Formula  Symmetry  System  Method  Remark  Result
monoclinic Fr2PI3Br2  Cm  -  LDA+SOC  doubtful: it includes the strain energy of another functional's geometry  mixing enthalpy with respect to I4mm Fr2PBr5 and I4mm Fr2PI5 12.69 meV/atom
Ni3In  Pm-3m  +2% uniaxial strain along [110]  HSE06 hybrid DFT  -  lowest optical phonon frequency at Γ (imaginary shown as negative) 140.7 1/cm
RhPdZnAl  P4mm  at 3 GPa  r2SCAN meta-GGA  -  volume change -1.567 %
monoclinic SnGeSi8C2  Cm  -  HSE12s  -  DOS near EF (about ±0.4 eV) 0.115 states/eV per atom; mixing enthalpy with respect to P3m1 GeSi4C and P3m1 SnSi4C 9.210 meV/atom